DFT results

r²SCAN+rVV10 gives the reaction BH3(g) + H* → BH2* + H2(g) (exchange with a surface group; the two bonds swap partners) at a surface Si atom on H-terminated Si(001)-(2×1) under +3.0% biaxial strain (2.51 nm² surface cell) (remark: not checked against measurements) an adsorption energy of the reactant before it reacts (negative values mean binding) of -0.87 eV, a reaction energy after desorption of the gaseous product, relative to the separated reactants of -0.12 eV, a ΔE_rxn from the separated reactants to the adsorbed products, prior to desorption of -0.16 eV and a desorption energy of the gas-phase product of 0.04 eV.